C₁₃H₁₄N₆O₆ in P1̄ by r2SCAN+rVV10 => mean electron mass 22.00 electron masses
MgMnGaO₄ (magnesium manganese gallium oxide) in P4₁22 by r2SCAN+U => mean electron mass 4.70 electron masses
Rb2KCaBr5 in Immm by r2SCAN+rVV10 => mean electron mass 0.43 electron masses
TlCuTiTe₃ (thallium copper titanium telluride) in P2₁/m by r2SCAN+rVV10 => mean electron mass 0.91 electron masses
Li₆Np₂O₇ (lithium neptunium oxide) in P1̄ by DFT-r2SCAN => mean electron mass 15.00 electron masses
C₄H₁₀N₈O₆Sr in P1̄ by r2SCAN+rVV10 => mean electron mass 15.00 electron masses
nickel tantalate in P321 by r2SCAN+U => mean electron mass 2.60 electron masses
CsInI₄ (cesium indium iodide) in P2₁/c by r2SCAN+rVV10 => mean electron mass 0.84 electron masses
Cs₂Ag₃CeF₁₂ (cesium silver cerium fluoride) in C2 by DFT-r2SCAN => mean electron mass 5.10 electron masses
Cs₃PbMn₂Br₉ (cesium lead manganese bromide) in P3̄m1 by r2SCAN+U+rVV10 => mean electron mass 0.40 electron masses
Mg₆VO₈ (magnesium vanadium oxide) in Fm3̄m by r2SCAN+U => mean electron mass 3.70 electron masses
Rb₃Nb₂Br₉ (rubidium niobium bromide) in P6₃/mmc by r2SCAN+rVV10 => mean electron mass 16.00 electron masses
Rb₂GaAs₂ (rubidium gallium arsenide) in P2₁/c by r2SCAN+rVV10 => mean electron mass 0.79 electron masses
rhenium(III) bromide in R3̄m by r2SCAN+rVV10 => mean electron mass 26.00 electron masses
PbFeCl5 in C2/c by r2SCAN+U+rVV10 => mean electron mass 45.00 electron masses
CaGeO₅Ti in C2/c by DFT-r2SCAN => mean electron mass 1.30 electron masses
Na₃O₇Si₂Tm in P6₃ by DFT-r2SCAN => mean electron mass 0.52 electron masses
TiTaV₂O₆ (titanium tantalum vanadium oxide) in P1 by r2SCAN+U => mean electron mass 4.00 electron masses
HgO₈P₂Pu in C2/m by DFT-r2SCAN => mean electron mass 7.60 electron masses
AgLiO₁₄S₄ in P1̄ by DFT-r2SCAN => mean electron mass 8.60 electron masses
C₁₆H₁₂Ag₂N₈ in P1̄ by r2SCAN+rVV10 => mean electron mass 8.30 electron masses
manganese hexafluorozirconate in C2/m by r2SCAN+U+rVV10 => mean electron mass 4.40 electron masses
Ag2FeSnS4 in I-42m by DFT-r2SCAN => mean electron mass 1.00 electron masses
RbKAs₃ (rubidium potassium arsenide) in Fmmm by r2SCAN+rVV10 => mean electron mass 0.65 electron masses
Br₂ILi₃ in Cc by r2SCAN+rVV10 => mean electron mass 0.40 electron masses
Ca₂O₆SbY in Pc by DFT-r2SCAN => mean electron mass 0.53 electron masses
Cl₃H₂Sc in P6₃/mmc by r2SCAN+rVV10 => mean electron mass 1.40 electron masses
InAl₂CrS₆ (indium aluminum chromium sulfide) in C2/c by DFT-r2SCAN => mean electron mass 2.20 electron masses
Rb2YBiS4 in P2/m by r2SCAN+rVV10 => mean electron mass 0.45 electron masses
potassium hexafluorophosphate in R3̄ by DFT-r2SCAN => mean electron mass 0.62 electron masses
Br₄I₂K₂Se in I4/m by r2SCAN+rVV10 => mean electron mass 0.54 electron masses
α-magnesium hydride in P4₂/mnm by DFT-r2SCAN => mean electron mass 0.51 electron masses